First-principles data

vanadia (Cc, monoclinic), substitutional niobium on the vanadium site, site 4a at 0.2 0.27 0.71, in the growth that favours it most by r2SCAN with HSE06 band edges -> ΔEf(q = 0) with the Fermi energy at the VBM 0.46 eV
Li₂FePd₃O₈ (R3̄m, rhombohedral) by HSE06 -> theoretical band gap Eg 0.1 eV
F4̄3m zinc telluride (110) on a Pnma lanthanum yttrium oxide (001) substrate by r2SCAN+rVV10 -> interface dipole 1.16 eV
FePd₅As (P4/mmm, tetragonal) by r2SCAN + SOC -> orbital moment of Fe for c-axis magnetisation 0.067 μB
Y₅Ru₂O₁₂ (C2/m, monoclinic) by r2SCAN -> net magnetization 0.0 Bohr magnetons per atom
RbPbMnCl₅ (C2/c, monoclinic) by r2SCAN + SOC -> orbital moment of Mn with magnetisation in the [1 0 0.13] direction 0.005 μB, orbital moment μL of Mn for b-axis magnetisation 0.005 μB
Sc₂MoCr (P4mm, tetragonal) by r2SCAN -> universal anisotropy index A^U 0.99
CrSi2-type niobium digermanide by r2SCAN -> rms atomic displacement of niobium per Cartesian direction at 298 K 0.056 angstrom, rms atomic displacement of germanium per Cartesian direction at 298 K 0.068 angstrom